First-principles data

When O3(a) → O2(a) + O(a) on the Ru(0001) surface with a preadsorbed chlorine density of 5.9 atoms/nm² (A = 1.02 nm²) is calculated with harmonic transition-state theory on RPBE//rev-vdW-DF2 (remark: no saddle, as the path falls straight to the products), the log10 of the reverse rate constant in s⁻¹ at 300 °C, per site at unit coverages is -9.1 and the log10(s_r) at 300 °C, with s_r the reactive sticking coefficient without blocking by the layer is 0.0.